Calculations on zinc blende SiSn with SCAN (remark: doubtful: it includes the strain energy of another functional's geometry) yield an energy relative to the P3m1 structure of 4.12 meV/atom. With LDA, we obtain for TeAsI (space group P2_1/m, no. 11) (remark: doubtful: it includes the strain energy of another functional's geometry) an energy relative to the P3m1 structure of 15.47 meV/atom. Calculations on HfTaZr (space group P4/nmm) with RPA@r2SCAN (remark: doubtful: it includes the strain energy of another functional's geometry) yield an energy relative to the P3m1 structure of 26.11 meV/atom.